Relaxed structures from a DFT study of an O vacancy near the interface of SiO2 on Ge(001)

They can include metastable forms and reference structures, such as a clean host or a free molecule. Learned potentials proposed many of the starting structures, and made any amorphous part.

A periodic cell (Ge96H4O70Si30, charge -2), relaxed in r2SCAN:
200
Lattice="11.3532 0 0 0 11.3532 0 -0.0758 -0.4005 28.642" pbc="T T T"
O 2.404 7.241 -0.002
O 11.052 11.186 0.036
Ge 5.785 9.37 0.186
O 0.096 5.696 0.397
Ge 7.012 7.105 0.403
Ge 9.853 10.03 0.759
Ge 10.322 4.396 0.88
Ge 7.625 2.09 1.044
Ge 3.764 3.64 1.199
Ge 1.236 6.756 1.248
Ge 2.212 1.677 1.258
Ge 8.382 5.614 2.07
Ge 8.378 0.033 2.227
Ge 0.127 2.685 2.328
Ge 11.238 8.556 2.258
Ge 5.638 2.682 2.408
Ge 4.895 9.174 2.464
Ge 2.778 5.451 2.557
Ge 3.13 11.1 2.657
Ge 9.763 7.073 3.599
Ge 9.88 1.351 3.691
Ge 6.995 4.282 3.679
Ge 6.912 9.988 3.703
Ge 4.139 7.147 3.751
Ge 1.304 9.909 3.781
Ge 1.285 4.154 3.934
Ge 4.276 1.407 4.013
Ge 8.444 2.839 5.084
Ge 5.627 5.72 5.13
Ge 11.174 5.689 5.146
Ge 8.351 8.478 5.059
Ge 11.253 -0.02 5.184
Ge 2.656 8.434 5.215
Ge 5.692 -0.006 5.339
Ge 2.754 2.796 5.312
Ge 9.803 9.872 6.532
Ge 1.334 1.345 6.644
Ge 7.1 1.449 6.646
Ge 9.822 4.229 6.565
Ge 4.208 4.279 6.592
Ge 1.26 7.04 6.633
Ge 7.03 7.075 6.584
Ge 4.161 9.862 6.582
Ge 2.757 -0.08 8.02
Ge 8.463 -0.045 8.008
Ge 5.615 2.836 8.014
Ge 11.263 2.813 7.978
Ge 2.745 5.639 8.008
Ge 8.421 5.631 8.001
Ge 5.587 8.454 7.986
Ge 11.208 8.479 8.015
Ge 4.189 1.361 9.403
Ge 9.882 1.382 9.395
Ge 1.345 4.194 9.418
Ge 7.027 4.225 9.444
Ge 4.181 7.045 9.413
Ge 9.827 7.038 9.447
Ge 1.314 9.884 9.429
Ge 7.001 9.879 9.389
Ge 5.596 -0.077 10.817
Ge 11.273 -0.008 10.83
Ge 2.76 2.753 10.829
Ge 8.45 2.76 10.806
Ge 5.589 5.621 10.836
Ge 11.282 5.609 10.832
Ge 2.767 8.467 10.803
Ge 8.394 8.474 10.837
Ge 7.051 1.313 12.207
Ge 9.883 4.137 12.23
Ge 4.203 4.155 12.229
Ge 1.375 7.049 12.202
Ge 9.812 9.947 12.206
Ge 1.348 1.354 12.289
Ge 6.984 7.042 12.261
Ge 4.173 9.866 12.253
Ge 11.288 8.548 13.507
Ge 5.646 2.692 13.607
Ge 2.795 5.596 13.599
Ge 8.433 5.561 13.571
Ge 2.745 -0.104 13.691
Ge 8.407 -0.053 13.727
Ge 11.28 2.744 13.731
Ge 5.55 8.434 13.705
Ge 9.918 7.033 14.808
Ge 7.075 4.097 14.998
Ge 4.195 1.315 15.053
Ge 1.337 4.272 15.065
Ge 4.133 7.004 15.123
Ge 1.348 9.802 15.107
Ge 6.968 9.829 15.132
Ge 9.857 1.322 15.2
Ge 0.378 6.236 16.197
Ge 3.051 3.061 16.279
Ge 5.484 5.334 16.318
Ge 8.694 8.511 16.252
Ge 8.788 3.113 16.448
Ge 2.229 7.904 16.367
Ge 5.528 -0.107 16.527
Ge 11.042 10.939 16.517
H 9.847 4.199 16.636
O 9.969 9.573 16.825
O 4.207 4.255 16.928
O 6.688 0.954 17.351
O 6.526 5.691 17.733
O 2.428 2.343 17.794
O 10.865 6.112 17.762
O 8.256 7.736 17.773
H 2.49 8.236 17.835
O 4.597 10.439 17.843
O 8.367 2.735 18.145
O 5.66 8.051 18.128
O 0.037 -0.085 18.241
Si 6.944 7.091 18.43
Si 7.051 1.917 18.597
O 1.309 4.556 18.68
O 5.839 2.921 18.922
Si 5.17 9.368 18.923
Si 2.19 3.271 19.086
Si 0.155 5.585 19.141
O 8.995 10.617 19.261
Si 10.594 10.687 19.53
O 3.544 3.849 19.723
O 6.459 9.956 19.677
O 0.806 6.83 19.941
O 7.276 1.075 19.953
O 10.401 4.825 20.019
O 7.288 6.991 20.028
O 4.075 8.896 20
O 11.036 9.189 19.952
Si 5.085 3.696 20.098
Si 7.676 10.879 20.146
O 1.481 2.426 20.267
O 5.616 5.179 20.361
O 10.893 0.3 20.79
Si 0.498 8.139 20.838
O 9.573 2.55 21.137
Si 6.9 5.815 21.081
Si 9.584 4.166 21.237
O 8.076 4.714 21.173
O 1.88 8.83 21.334
O 3.375 6.697 21.415
Si 3.417 8.327 21.358
O 5.221 2.947 21.528
O 7.963 10.569 21.694
Si 1.601 2.871 21.825
O 1.666 4.513 21.822
Si 10.463 1.405 21.875
O 11.086 7.624 22.177
Si 2.694 5.629 22.44
O 0.382 2.128 22.558
O 2.922 2.353 22.575
O 10.339 4.527 22.622
O 6.5 6.3 22.576
O 4.228 8.909 22.626
Si 4.282 3.189 22.828
Si 8.208 -0.013 23.093
O 9.665 0.67 23.071
O 3.893 4.746 23.093
O 7.127 1.172 23.274
O 4.811 -0.017 23.511
O 1.834 6.524 23.478
Si 0.397 7.286 23.63
Si 4.399 9.834 23.948
O 8.37 5.237 24.006
Si 5.764 1.127 24.14
O 5.054 2.573 24.078
Si 9.939 4.968 24.126
Si 7.102 6.201 24.093
O 8.045 10.253 24.258
O 0.628 8.703 24.359
O 10.761 6.323 24.465
O 7.612 7.675 24.485
O 2.983 9.92 24.696
O 5.61 9.278 24.879
Si 7.218 9.125 25.066
O 6.15 5.561 25.243
O 10.184 3.833 25.252
Si 1.683 9.298 25.428
O 6.105 0.824 25.679
O 8.357 2.126 26.247
O 2.163 8.069 26.348
O 0.965 10.437 26.329
Si 9.246 3.464 26.546
Si 6.572 4.792 26.644
H 10.097 8.282 26.584
O 7.736 9.202 26.596
Si 6.821 1.827 26.74
O 6.029 3.26 26.691
O 8.193 4.685 26.711
Si 8.922 8.455 27.469
O 4.305 8.432 27.799
O 10.093 3.268 27.891
O 6.043 5.59 27.93
Si 2.728 8.185 27.872
Si 1.055 10.703 27.941
O 8.431 7.035 28.038
O 6.748 1.086 28.148
O 1.816 0.752 28.206
H 3.903 3.638 28.385
O 1.924 9.452 28.551

A periodic cell (Ge96H4O70Si30), relaxed in HSE06:
200
Lattice="11.3532 0 0 0 11.3532 0 -0.0758 -0.4005 28.642" pbc="T T T"
O 0.123 5.762 0.296
Ge 9.823 10.117 0.637
Ge 6.956 6.892 0.761
Ge 10.375 4.482 0.855
Ge 6.456 0.862 1.067
Ge 2.012 1.887 1.123
Ge 3.674 3.71 1.067
Ge 1.242 6.861 1.139
Ge 4.726 10.311 1.062
Ge 8.486 5.521 2.127
Ge 11.204 8.602 2.141
Ge 0.072 2.801 2.3
Ge 5.671 8.405 2.266
Ge 8.395 11.267 2.255
Ge 2.908 -0.015 2.373
Ge 5.479 2.691 2.356
Ge 2.741 5.487 2.45
Ge 9.88 1.359 3.61
Ge 7.064 4.119 3.602
Ge 9.85 7.055 3.583
Ge 1.364 9.874 3.622
Ge 4.223 6.991 3.683
Ge 7.116 9.766 3.742
Ge 4.223 1.315 3.923
Ge 1.343 4.145 3.901
Ge 8.467 2.739 5.076
Ge 5.668 5.56 5.066
Ge 11.237 5.646 5.116
Ge 2.763 8.421 5.065
Ge 11.301 11.28 5.059
Ge 8.504 8.371 5.152
Ge 5.68 11.194 5.179
Ge 2.779 2.728 5.274
Ge 7.087 1.308 6.546
Ge 9.845 4.187 6.521
Ge 1.356 7.019 6.533
Ge 7.049 6.963 6.536
Ge 4.183 9.8 6.534
Ge 9.918 9.836 6.522
Ge 1.324 1.293 6.582
Ge 4.251 4.178 6.563
Ge 11.271 2.76 7.938
Ge 2.789 5.585 7.945
Ge 5.608 8.376 7.931
Ge 5.649 2.724 7.966
Ge 8.444 5.562 7.979
Ge 11.31 8.427 7.977
Ge 2.765 11.221 7.961
Ge 8.489 11.235 7.952
Ge 7.026 9.806 9.34
Ge 4.2 1.291 9.365
Ge 9.882 1.328 9.356
Ge 1.369 4.146 9.365
Ge 7.048 4.14 9.405
Ge 4.204 6.983 9.379
Ge 9.874 6.986 9.39
Ge 1.36 9.834 9.414
Ge 5.612 -0.144 10.779
Ge 11.283 -0.064 10.793
Ge 2.777 2.7 10.788
Ge 8.465 2.699 10.793
Ge 5.608 5.553 10.799
Ge 11.307 5.555 10.795
Ge 2.798 8.407 10.787
Ge 8.427 8.412 10.79
Ge 7.046 1.261 12.189
Ge 4.209 4.103 12.203
Ge 9.901 4.09 12.205
Ge 1.383 6.997 12.184
Ge 7.006 6.99 12.225
Ge 4.192 9.811 12.237
Ge 9.82 9.891 12.177
Ge 1.355 1.306 12.255
Ge 8.449 5.515 13.548
Ge 11.288 8.494 13.495
Ge 5.641 2.651 13.6
Ge 2.797 5.54 13.581
Ge 2.741 -0.158 13.667
Ge 8.407 -0.111 13.7
Ge 11.29 2.696 13.71
Ge 5.57 8.387 13.689
Ge 9.914 6.99 14.809
Ge 4.171 1.275 15.036
Ge 7.08 4.071 14.985
Ge 1.333 4.227 15.058
Ge 4.138 6.953 15.095
Ge 1.334 9.757 15.099
Ge 6.968 9.797 15.135
Ge 9.854 1.27 15.166
Ge 0.368 6.184 16.209
Ge 3.032 3.013 16.295
Ge 5.486 5.306 16.325
Ge 2.229 7.852 16.342
Ge 8.676 8.457 16.265
Ge 8.789 3.066 16.42
Ge 5.524 -0.109 16.525
Ge 11.012 10.893 16.513
H 9.87 4.137 16.577
O 9.934 9.54 16.815
O 4.222 4.195 16.859
O 6.606 1.008 17.358
O 2.414 2.357 17.828
O 6.447 5.684 17.778
O 10.858 6.062 17.768
O 8.232 7.66 17.766
H 2.516 8.188 17.804
O 4.592 10.427 17.816
O 8.358 2.714 18.108
O -0.034 -0.083 18.224
O 5.667 8.073 18.151
Si 6.912 7.075 18.465
Si 7.028 1.946 18.605
O 1.229 4.508 18.766
Si 5.15 9.386 18.929
O 5.873 2.992 18.983
Si 2.208 3.288 19.128
Si 0.111 5.587 19.184
O 8.946 10.607 19.311
Si 10.546 10.718 19.539
O 3.562 3.974 19.633
O 6.403 9.995 19.717
O 0.759 6.864 19.938
O 7.262 1.099 19.951
O 4.028 8.917 19.975
O 11.002 9.233 19.977
Si 5.057 3.744 20.129
O 10.35 4.892 20.106
O 7.252 6.998 20.066
Si 7.628 10.904 20.185
O 1.64 2.41 20.359
O 5.594 5.2 20.495
O 10.85 0.382 20.755
Si 0.468 8.174 20.839
O 9.53 2.612 21.217
Si 6.873 5.869 21.175
Si 9.551 4.224 21.329
O 8.049 4.78 21.301
O 1.841 8.882 21.323
Si 3.38 8.403 21.353
O 5.061 2.94 21.532
O 3.352 6.778 21.47
O 7.878 10.625 21.747
O 1.678 4.547 21.849
Si 10.436 1.442 21.888
Si 1.615 2.903 21.904
O 11.08 7.671 22.197
Si 2.679 5.688 22.471
O 0.352 2.17 22.563
O 4.177 9.067 22.592
O 10.286 4.584 22.728
O 6.485 6.378 22.675
O 2.864 2.436 22.797
Si 4.244 3.265 22.891
Si 8.186 0.03 23.137
O 9.669 0.651 23.074
O 3.891 4.832 23.128
O 7.174 1.267 23.362
O 4.826 0.147 23.499
O 1.805 6.557 23.518
Si 0.391 7.348 23.646
Si 4.327 10.017 23.891
O 5.122 2.723 24.108
Si 5.783 1.258 24.17
Si 9.903 5.088 24.207
O 8.334 5.369 24.163
Si 7.036 6.291 24.208
O 7.965 10.32 24.326
O 0.636 8.753 24.387
O 10.737 6.436 24.512
O 7.461 7.777 24.636
O 2.883 10.18 24.578
O 5.467 9.426 24.887
Si 7.059 9.252 25.128
O 10.149 4.004 25.384
O 6.115 5.638 25.396
Si 1.664 9.494 25.37
O 6.046 0.965 25.737
O 8.285 2.296 26.234
O 0.836 10.59 26.234
O 2.32 8.396 26.361
Si 9.181 3.595 26.62
H 9.646 8.035 26.563
O 7.477 9.358 26.701
Si 6.798 1.938 26.788
Si 6.519 4.901 26.805
O 5.995 3.36 26.889
O 8.145 4.821 26.93
Si 8.643 8.552 27.516
Si 0.826 10.91 27.825
Si 2.614 8.538 27.939
O 9.995 3.263 27.964
O 1.639 0.924 28.089
O 5.946 5.692 28.105
O 6.914 1.16 28.175
O 4.089 9.164 28.174
H 3.92 3.671 28.268
O 8.046 7.388 28.436
O 10.741 -0.328 28.544
O 1.543 9.62 28.545
O 2.368 7.113 28.634

A periodic cell (Ge96H4O70Si30, charge -1, net moment 1 μB), relaxed in HSE06:
200
Lattice="11.3532 0 0 0 11.3532 0 -0.0758 -0.4005 28.642" pbc="T T T"
O 0.059 5.709 0.371
Ge 9.834 10.094 0.668
Ge 4.92 10.356 0.707
Ge 6.893 6.884 0.824
Ge 10.328 4.41 0.915
Ge 3.659 3.679 1.084
Ge 2.05 1.794 1.165
Ge 7.372 1.811 1.18
Ge 1.204 6.814 1.163
Ge 8.451 5.498 2.162
Ge 5.526 8.435 2.199
Ge 11.219 8.589 2.179
Ge 0.089 2.731 2.319
Ge 3.043 11.19 2.253
Ge 8.448 11.266 2.297
Ge 5.508 2.77 2.397
Ge 2.739 5.468 2.467
Ge 9.841 7.041 3.592
Ge 1.407 9.9 3.614
Ge 9.93 1.313 3.681
Ge 7.037 4.178 3.707
Ge 4.233 6.971 3.704
Ge 7.043 9.744 3.679
Ge 4.248 1.245 3.841
Ge 1.338 4.119 3.902
Ge 8.475 2.729 5.088
Ge 11.238 5.633 5.122
Ge 2.76 8.407 5.059
Ge 8.483 8.393 5.118
Ge -0.007 11.254 5.107
Ge 2.819 2.691 5.222
Ge 5.656 5.591 5.151
Ge 5.691 11.185 5.169
Ge 7.091 1.293 6.549
Ge 9.851 4.176 6.531
Ge 1.36 7.008 6.536
Ge 4.188 9.792 6.527
Ge 9.916 9.818 6.524
Ge 1.369 1.291 6.59
Ge 4.246 4.148 6.574
Ge 7.061 7 6.564
Ge 11.292 2.753 7.937
Ge 2.785 5.564 7.947
Ge 5.652 2.704 7.973
Ge 8.45 5.564 7.982
Ge 5.611 8.392 7.951
Ge 11.305 8.407 7.98
Ge 2.787 11.212 7.971
Ge 8.493 11.224 7.955
Ge 9.894 1.319 9.349
Ge 4.213 1.277 9.382
Ge 1.372 4.138 9.378
Ge 7.051 4.134 9.402
Ge 4.207 6.971 9.373
Ge 9.879 6.974 9.403
Ge 1.363 9.823 9.408
Ge 7.031 9.811 9.358
Ge 5.62 -0.149 10.8
Ge 11.289 -0.073 10.791
Ge 2.783 2.69 10.795
Ge 8.474 2.693 10.786
Ge 5.612 5.546 10.799
Ge 11.31 5.545 10.807
Ge 2.801 8.395 10.784
Ge 8.43 8.404 10.797
Ge 7.055 1.261 12.194
Ge 4.215 4.097 12.206
Ge 9.904 4.08 12.209
Ge 1.388 6.99 12.188
Ge 7.007 6.981 12.228
Ge 4.195 9.798 12.241
Ge 9.826 9.885 12.178
Ge 1.358 1.296 12.257
Ge 8.451 5.507 13.55
Ge 11.293 8.489 13.495
Ge 5.649 2.649 13.605
Ge 2.802 5.534 13.585
Ge 2.745 -0.169 13.668
Ge 8.412 -0.117 13.7
Ge 11.293 2.686 13.712
Ge 5.573 8.377 13.695
Ge 9.916 6.986 14.808
Ge 4.176 1.267 15.034
Ge 7.086 4.067 14.991
Ge 1.337 4.218 15.06
Ge 4.139 6.946 15.102
Ge 1.339 9.748 15.101
Ge 6.974 9.792 15.138
Ge 9.855 1.263 15.166
Ge 0.368 6.176 16.206
Ge 3.038 3.005 16.294
Ge 5.491 5.301 16.328
Ge 2.229 7.844 16.347
Ge 8.682 8.453 16.269
Ge 8.79 3.055 16.426
Ge 5.525 -0.115 16.526
Ge 11.014 10.888 16.502
H 9.876 4.122 16.59
O 9.942 9.533 16.828
O 4.235 4.179 16.859
O 6.599 1.001 17.375
O 2.423 2.352 17.833
O 6.446 5.678 17.789
O 10.852 6.051 17.764
O 8.23 7.659 17.771
H 2.514 8.178 17.81
O 4.591 10.421 17.818
O 8.354 2.709 18.116
O -0.034 -0.062 18.21
O 5.663 8.065 18.159
Si 6.912 7.071 18.47
Si 7.026 1.943 18.616
O 1.206 4.485 18.774
Si 5.151 9.383 18.931
O 5.872 2.988 18.999
Si 2.214 3.287 19.128
Si 0.108 5.588 19.18
O 8.948 10.61 19.297
Si 10.549 10.728 19.521
O 3.561 4.007 19.609
O 6.409 9.992 19.711
O 0.779 6.871 19.907
O 11.018 9.243 19.944
O 7.266 1.094 19.963
O 4.035 8.923 19.987
Si 5.046 3.756 20.127
O 10.346 4.927 20.125
O 7.252 6.999 20.073
Si 7.636 10.897 20.181
O 1.678 2.403 20.37
O 5.595 5.202 20.505
O 10.844 0.39 20.742
Si 0.472 8.178 20.808
O 9.538 2.63 21.203
Si 6.872 5.875 21.187
Si 9.554 4.241 21.342
O 8.049 4.786 21.314
O 1.839 8.884 21.312
Si 3.378 8.408 21.361
O 5.016 2.948 21.526
O 3.35 6.783 21.472
O 7.899 10.6 21.738
O 1.678 4.551 21.842
Si 10.431 1.452 21.875
Si 1.618 2.906 21.91
O 11.062 7.666 22.148
Si 2.666 5.699 22.473
O 0.348 2.174 22.552
O 4.165 9.068 22.606
O 10.288 4.587 22.744
O 6.48 6.383 22.682
O 2.848 2.449 22.833
Si 4.229 3.279 22.901
Si 8.185 0.027 23.122
O 9.66 0.667 23.059
O 3.875 4.845 23.141
O 7.152 1.253 23.303
O 4.801 0.147 23.505
O 1.776 6.574 23.498
Si 0.367 7.382 23.609
Si 4.325 10.011 23.913
Si 5.78 1.257 24.146
O 5.132 2.73 24.093
Si 9.902 5.116 24.218
O 8.327 5.365 24.163
Si 7.041 6.307 24.216
O 0.612 8.816 24.292
O 7.976 10.337 24.327
O 10.709 6.488 24.486
O 7.491 7.795 24.608
O 2.893 10.153 24.62
O 5.49 9.428 24.881
Si 7.082 9.258 25.133
O 10.178 4.063 25.413
O 6.119 5.682 25.412
Si 1.624 9.482 25.352
O 6.078 0.973 25.702
O 8.299 2.344 26.173
O 0.82 10.588 26.221
O 2.177 8.304 26.302
Si 9.188 3.628 26.628
H 9.615 7.971 26.632
Si 6.819 1.967 26.74
O 7.497 9.351 26.699
O 6.004 3.379 26.842
Si 6.521 4.924 26.818
O 8.148 4.851 26.932
Si 8.618 8.533 27.57
Si 0.829 10.872 27.826
Si 2.537 8.419 27.878
O 9.956 3.246 27.981
O 1.646 0.879 28.109
O 6.89 1.155 28.112
O 5.935 5.663 28.131
O 4.036 8.935 28.062
H 3.911 3.651 28.287
O 10.739 -0.362 28.536
O 2.228 6.992 28.54
O 7.969 7.402 28.488
O 1.522 9.55 28.503

A periodic cell (Ge96H4O70Si30, charge -2), relaxed in HSE06:
200
Lattice="11.3532 0 0 0 11.3532 0 -0.0758 -0.4005 28.642" pbc="T T T"
O 0.064 5.701 0.408
Ge 4.936 10.357 0.646
Ge 9.795 10.123 0.726
Ge 6.91 6.877 0.829
Ge 10.321 4.389 0.919
Ge 7.667 2.119 1.077
Ge 3.712 3.646 1.122
Ge 2.063 1.787 1.186
Ge 1.207 6.802 1.192
Ge 8.454 5.476 2.172
Ge 5.539 8.451 2.19
Ge 11.215 8.592 2.193
Ge 8.356 0.021 2.254
Ge 0.085 2.712 2.33
Ge 5.608 2.673 2.333
Ge 3.074 11.184 2.258
Ge 2.763 5.452 2.475
Ge 9.833 7.039 3.594
Ge 1.42 9.906 3.611
Ge 9.921 1.286 3.68
Ge 7.012 4.159 3.706
Ge 4.251 6.974 3.699
Ge 7.07 9.773 3.658
Ge 4.28 1.268 3.827
Ge 1.34 4.114 3.9
Ge 8.485 2.735 5.08
Ge 11.24 5.633 5.118
Ge 2.771 8.408 5.054
Ge 8.478 8.402 5.11
Ge 0.001 11.255 5.109
Ge 2.826 2.686 5.212
Ge 5.666 5.593 5.155
Ge 5.693 11.182 5.159
Ge 7.097 1.294 6.537
Ge 9.854 4.176 6.531
Ge 1.366 7.007 6.529
Ge 4.196 9.795 6.525
Ge 9.92 9.816 6.52
Ge 1.377 1.295 6.589
Ge 4.246 4.148 6.568
Ge 7.068 7.006 6.563
Ge 11.296 2.755 7.935
Ge 2.788 5.564 7.944
Ge 8.497 11.227 7.949
Ge 5.657 2.704 7.965
Ge 8.455 5.565 7.98
Ge 5.615 8.394 7.95
Ge 11.309 8.406 7.975
Ge 2.792 11.213 7.969
Ge 9.897 1.322 9.346
Ge 4.218 1.278 9.378
Ge 1.375 4.139 9.377
Ge 7.054 4.134 9.397
Ge 4.21 6.973 9.37
Ge 9.883 6.975 9.401
Ge 1.366 9.825 9.405
Ge 7.036 9.815 9.356
Ge 5.624 -0.147 10.799
Ge 11.291 -0.072 10.787
Ge 2.787 2.691 10.792
Ge 8.475 2.693 10.783
Ge 5.614 5.546 10.795
Ge 11.312 5.545 10.805
Ge 2.803 8.396 10.782
Ge 8.433 8.406 10.793
Ge 7.057 1.264 12.194
Ge 4.217 4.098 12.203
Ge 9.904 4.081 12.206
Ge 1.39 6.992 12.186
Ge 7.01 6.983 12.224
Ge 4.197 9.8 12.239
Ge 9.827 9.889 12.175
Ge 1.36 1.297 12.253
Ge 8.452 5.508 13.548
Ge 11.295 8.492 13.492
Ge 5.651 2.651 13.604
Ge 2.804 5.535 13.582
Ge 2.746 -0.167 13.666
Ge 8.413 -0.116 13.7
Ge 11.293 2.686 13.71
Ge 5.575 8.379 13.693
Ge 9.916 6.989 14.804
Ge 4.177 1.268 15.033
Ge 7.088 4.07 14.992
Ge 1.337 4.219 15.055
Ge 4.141 6.947 15.099
Ge 1.341 9.75 15.099
Ge 6.974 9.793 15.138
Ge 9.856 1.263 15.166
Ge 0.371 6.18 16.197
Ge 3.038 3.007 16.29
Ge 5.49 5.302 16.327
Ge 2.232 7.846 16.343
Ge 8.684 8.456 16.269
Ge 8.791 3.055 16.427
Ge 5.523 -0.114 16.527
Ge 11.015 10.888 16.502
H 9.876 4.12 16.597
O 9.941 9.536 16.839
O 4.237 4.178 16.863
O 6.594 1.002 17.384
O 2.419 2.358 17.832
O 6.441 5.681 17.793
O 10.853 6.063 17.758
O 8.226 7.661 17.773
H 2.513 8.175 17.809
O 4.588 10.427 17.826
O 8.353 2.709 18.12
O -0.032 -0.061 18.213
O 5.659 8.069 18.162
Si 6.908 7.075 18.47
Si 7.025 1.945 18.62
O 1.204 4.494 18.773
Si 5.149 9.387 18.936
O 5.872 2.993 19.004
Si 2.21 3.293 19.124
Si 0.104 5.597 19.174
O 8.946 10.617 19.297
Si 10.547 10.734 19.522
O 3.558 4.011 19.607
O 6.41 9.995 19.714
O 0.773 6.877 19.908
O 7.263 1.097 19.969
O 4.039 8.927 19.997
O 11.013 9.25 19.951
Si 5.042 3.761 20.128
O 10.335 4.932 20.107
O 7.244 7.006 20.074
Si 7.635 10.901 20.185
O 1.67 2.412 20.367
O 5.587 5.209 20.507
O 10.839 0.398 20.743
Si 0.47 8.183 20.812
O 9.532 2.639 21.197
Si 6.864 5.882 21.189
Si 9.547 4.251 21.331
O 8.04 4.792 21.304
O 1.838 8.889 21.31
Si 3.377 8.412 21.37
O 5.009 2.952 21.525
O 3.347 6.787 21.475
O 7.904 10.599 21.738
O 1.674 4.558 21.839
Si 10.421 1.461 21.873
Si 1.61 2.914 21.907
O 11.061 7.671 22.15
O 0.34 2.184 22.548
Si 2.662 5.704 22.477
O 4.158 9.069 22.618
O 10.288 4.606 22.724
O 6.471 6.39 22.682
O 2.839 2.452 22.828
Si 4.223 3.278 22.903
Si 8.178 0.031 23.126
O 9.65 0.68 23.057
O 3.869 4.845 23.142
O 7.135 1.25 23.288
O 4.788 0.145 23.517
O 1.773 6.58 23.499
Si 0.363 7.389 23.615
Si 4.323 10.007 23.932
O 5.123 2.726 24.091
O 8.326 5.374 24.138
Si 5.775 1.255 24.153
Si 9.898 5.118 24.205
Si 7.042 6.317 24.218
O 0.607 8.826 24.289
O 7.976 10.345 24.331
O 10.707 6.488 24.484
O 7.501 7.806 24.593
O 2.893 10.139 24.643
O 5.497 9.426 24.886
Si 7.091 9.26 25.146
O 10.171 4.045 25.375
O 6.127 5.696 25.414
Si 1.612 9.477 25.371
O 6.088 0.967 25.698
O 8.312 2.33 26.184
O 0.814 10.585 26.236
O 2.143 8.281 26.305
Si 9.203 3.619 26.617
H 9.65 8.024 26.661
O 7.507 9.346 26.705
Si 6.824 1.956 26.755
O 6.013 3.378 26.803
Si 6.533 4.918 26.816
O 8.162 4.843 26.908
Si 8.632 8.547 27.603
Si 0.819 10.861 27.849
O 10.029 3.281 27.939
Si 2.519 8.395 27.884
O 4.021 8.902 28.04
O 1.646 0.862 28.128
O 6.865 1.168 28.13
O 5.951 5.645 28.134
H 3.884 3.642 28.312
O 10.728 -0.373 28.548
O 2.212 6.97 28.543
O 7.98 7.367 28.455
O 1.513 9.532 28.51
